Simulation summary

* bare Rh(111), ordered monolayer of the phosphonic acid C18H39O3P (R-PO(OH)2 → RPO3* + H2, R = octadecyl), 4.02 molecules per nm², 1 per cell: optB88-vdW on rev-vdW-DF2 geometries (remark: not checked against measurements) monolayer formation energy per molecule from the uncoated substrate and the vapor (negative values favorable) -3.01 eV
* pristine (110) facet of Ta, ordered monolayer of the alcohol C12H26O (R-OH → RO* + ½ H2, R = dodecyl), 4.35 molecules per nm², 1 per cell: optB88-vdW on rev-vdW-DF2 geometries (remark: not checked against measurements) monolayer formation energy per molecule from the uncoated substrate and the vapor (negative values favorable) -3.54 eV
* bare β-Ga<sub>2</sub>O<sub>3</sub>(010), ordered monolayer of the phosphonic acid C8H19O3P (R-PO(OH)2 → RPO3H* + H*, R = octyl, H* on a surface anion), 1.46 molecules per nm², 1 per cell: optB88-vdW on rev-vdW-DF2 geometries (remark: not checked against measurements; the uncoated surface has a lower, rebuilt form; protons moved, so the layer isn't quite the equation's product) monolayer formation energy per molecule from the uncoated substrate and the vapor (negative values favorable) -5.43 eV
* clean (100) facet of TiN, ordered monolayer of the thiol C6H5F9S (R-SH → RS* + ½ H2, R = 1H,1H,2H,2H-perfluorohexyl), 3.2 molecules per nm², 2 per cell: rev-vdW-DF2 (remark: not checked against measurements) monolayer formation energy per molecule from the uncoated substrate and the vapor (negative values favorable) -1.59 eV, area-normalized reaction energy with respect to the uncoated substrate and the vapor (negative values favorable) -5.1 eV/nm², Φ<sub>bare</sub> 3.19 eV
* pristine (0001) facet of Co, ordered monolayer of the carboxylic acid C11H5F17O2 (R-COOH → RCOO* + ½ H2, R = 1H,1H,2H,2H-perfluorodecyl), 3.17 molecules per nm², 1 per cell: BEEF-vdW on rev-vdW-DF2 geometries (remark: not checked against measurements) monolayer formation energy per molecule from the uncoated substrate and the vapor (negative values favorable) -1.58 eV, Φ<sub>bare</sub> 5.14 eV
* clean (110) facet of RuO<sub>2</sub>, ordered monolayer of the carboxylic acid C9H18O2 (R-COOH → RCOO* + H*, R = octyl, H* on a surface anion), 2.55 molecules per nm², 1 per cell: BEEF-vdW on rev-vdW-DF2 geometries (remark: not checked against measurements; r2SCAN+rVV10's magnetism here may be an artefact; without spin, though the layer may be magnetic) monolayer formation energy per molecule from the uncoated substrate and the vapor (negative values favorable) -2.72 eV
* bare wurtzite ZnO(10-10), ordered monolayer of the thiol C11H22S (R-SH → RS* + H*, R = undec-10-enyl, H* on a surface anion), 4.47 molecules per nm², 3 per cell: rev-vdW-DF2 (remark: not checked against measurements) monolayer formation energy per molecule from the uncoated substrate and the vapor (negative values favorable) -2.54 eV, area-normalized reaction energy with respect to the uncoated substrate and the vapor (negative values favorable) -11.4 eV/nm²
* bare WC(0001), ending in W, ordered monolayer of the phosphonic acid C4H11O3P (R-PO(OH)2 → RPO3H* + ½ H2, R = butyl), 3.9 molecules per nm², 2 per cell: optB88-vdW on rev-vdW-DF2 geometries (remark: not checked against measurements) monolayer formation energy per molecule from the uncoated substrate and the vapor (negative values favorable) -3.22 eV
* pristine (0001) facet of Ru, ordered monolayer of the carboxylic acid C19H38O2 (R-COOH → RCOO* + ½ H2, R = octadecyl), 3.97 molecules per nm², 1 per cell: rev-vdW-DF2 (remark: not checked against measurements) monolayer formation energy per molecule from the uncoated substrate and the vapor (negative values favorable) -2.77 eV, area-normalized reaction energy with respect to the uncoated substrate and the vapor (negative values favorable) -11.0 eV/nm², Φ<sub>bare</sub> 5.37 eV
* bare Cu(100), ordered monolayer of the alcohol C12H26O (R-OH → RO* + ½ H2, R = dodecyl), 3.94 molecules per nm², 1 per cell: BEEF-vdW on rev-vdW-DF2 geometries (remark: not checked against measurements) monolayer formation energy per molecule from the uncoated substrate and the vapor (negative values favorable) -0.82 eV, Φ<sub>bare</sub> 4.73 eV
* bare β-Mo2N(001), ordered monolayer of the amine C8H19N (R-NH2 → RNH2*, R = octyl), 3.69 molecules per nm², 2 per cell: BEEF-vdW on rev-vdW-DF2 geometries (remark: not checked against measurements; r2SCAN+rVV10's magnetism here may be an artefact; the uncoated surface has a lower, rebuilt form) monolayer formation energy per molecule from the uncoated substrate and the vapor (negative values favorable) -1.17 eV
* bare Ir(111), ordered monolayer of the carboxylic acid C11H5F17O2 (R-COOH → RCOO* + ½ H2, R = 1H,1H,2H,2H-perfluorodecyl), 2.24 molecules per nm², 1 per cell: BEEF-vdW on rev-vdW-DF2 geometries (remark: not checked against measurements; a thicker slab probably binds a little more strongly) monolayer formation energy per molecule from the uncoated substrate and the vapor (negative values favorable) -1.12 eV
* pristine (0001) facet of Ti, ordered monolayer of the phosphonic acid C4H11O3P (R-PO(OH)2 → RPO3H* + ½ H2, R = butyl), 4.49 molecules per nm², 1 per cell: r2SCAN+rVV10 on rev-vdW-DF2 geometries (remark: not checked against measurements; r2SCAN+rVV10's magnetism here may be an artefact; without spin, though the layer may be magnetic) monolayer formation energy per molecule from the uncoated substrate and the vapor (negative values favorable) -4.46 eV
* pristine (110) facet of Nb, ordered monolayer of the carboxylic acid C7H6O2 (R-COOH → RCOO* + ½ H2, R = phenyl), 4.34 molecules per nm², 2 per cell: BEEF-vdW on rev-vdW-DF2 geometries (remark: not checked against measurements; a carboxylate has bent over, and binds through its carbon too) monolayer formation energy per molecule from the uncoated substrate and the vapor (negative values favorable) -2.79 eV
* bare (1-102) surface of α-Al<sub>2</sub>O<sub>3</sub>, ordered monolayer of the thiol C10H5F17S (R-SH → RS* + H*, R = 1H,1H,2H,2H-perfluorodecyl, H* on a surface anion), 2.74 molecules per nm², 2 per cell: rev-vdW-DF2 (remark: not checked against measurements) monolayer formation energy per molecule from the uncoated substrate and the vapor (negative values favorable) -2.15 eV, area-normalized reaction energy with respect to the uncoated substrate and the vapor (negative values favorable) -5.9 eV/nm²
* pristine (111) facet of Pd, ordered monolayer of the phosphonic acid C18H39O3P (R-PO(OH)2 → RPO3H* + ½ H2, R = octadecyl), 3.81 molecules per nm², 1 per cell: optB88-vdW on rev-vdW-DF2 geometries (remark: not checked against measurements; r2SCAN+rVV10's magnetism here may be an artefact) monolayer formation energy per molecule from the uncoated substrate and the vapor (negative values favorable) -3.23 eV
* pristine (111) facet of Ag, ordered monolayer of the alkyne C6H10 (R-C≡CH → RCC* + ½ H2, R = butyl), 4.63 molecules per nm², 1 per cell: rev-vdW-DF2 (remark: not checked against measurements) monolayer formation energy per molecule from the uncoated substrate and the vapor (negative values favorable) -0.33 eV, area-normalized reaction energy with respect to the uncoated substrate and the vapor (negative values favorable) -1.5 eV/nm², Φ<sub>bare</sub> 4.77 eV
* pristine (0001) facet of Re, ordered monolayer of the carboxylic acid C7H6O2 (R-COOH → RCOO* + ½ H2, R = phenyl), 4.36 molecules per nm², 2 per cell: rev-vdW-DF2 (remark: not checked against measurements; a ring has leant over, and binds through its carbons) monolayer formation energy per molecule from the uncoated substrate and the vapor (negative values favorable) -1.81 eV, area-normalized reaction energy with respect to the uncoated substrate and the vapor (negative values favorable) -7.9 eV/nm²
* clean (10-10) facet of AlN, ordered monolayer of the sulfonic acid C18H38O3S (R-SO3H → RSO3* + H*, R = octadecyl, H* on a surface anion), 4.32 molecules per nm², 2 per cell: rev-vdW-DF2 (remark: not checked against measurements) monolayer formation energy per molecule from the uncoated substrate and the vapor (negative values favorable) -5.77 eV, area-normalized reaction energy with respect to the uncoated substrate and the vapor (negative values favorable) -24.9 eV/nm²
* bare tetragonal SrTiO3(001), SrO-ended, ordered monolayer of the sulfonic acid C12H26O3S (R-SO3H → RSO3* + H*, R = dodecyl, H* on a surface anion), 3.3 molecules per nm², 1 per cell: optB88-vdW on rev-vdW-DF2 geometries (remark: not checked against measurements) monolayer formation energy per molecule from the uncoated substrate and the vapor (negative values favorable) -4.29 eV
* clean rutile TiO<sub>2</sub>(110), ordered monolayer of the amine C10H6F17N (R-NH2 → RNH2*, R = 1H,1H,2H,2H-perfluorodecyl), 2.09 molecules per nm², 2 per cell: optB88-vdW on rev-vdW-DF2 geometries (remark: not checked against measurements; sensitive to the slab's thickness) monolayer formation energy per molecule from the uncoated substrate and the vapor (negative values favorable) -2.56 eV
* pristine (111) facet of Pt, ordered monolayer of the phosphonic acid C12H11O3P (R-PO(OH)2 → RPO3H* + ½ H2, R = biphenyl-4-yl), 5 molecules per nm², 2 per cell: BEEF-vdW on rev-vdW-DF2 geometries (remark: not checked against measurements; includes a rearrangement of the surface) monolayer formation energy per molecule from the uncoated substrate and the vapor (negative values favorable) -0.48 eV
* β-Si3N4(0001) with 6.0 OH and 6.0 NH per nm², ordered monolayer of the silanetriol C12H25F3O3Si (O-H* + R-Si(OH)3 → O-Si(OH)2R* + H2O, R = 12,12,12-trifluorododecyl), 4 molecules per nm², 2 per cell: BEEF-vdW on rev-vdW-DF2 geometries (remark: not checked against measurements; the silanes aren't cross-linked; the uncoated surface has a lower, rebuilt form) monolayer formation energy per molecule from the uncoated substrate and the vapor (negative values favorable) -0.81 eV
* pristine (111) facet of Al, ordered monolayer of the phosphonic acid C7H9O3P (R-PO(OH)2 → RPO3H* + ½ H2, R = benzyl), 3.63 molecules per nm², 1 per cell: rev-vdW-DF2 (remark: not checked against measurements; a thicker slab binds a little more weakly) monolayer formation energy per molecule from the uncoated substrate and the vapor (negative values favorable) -2.83 eV, area-normalized reaction energy with respect to the uncoated substrate and the vapor (negative values favorable) -10.3 eV/nm²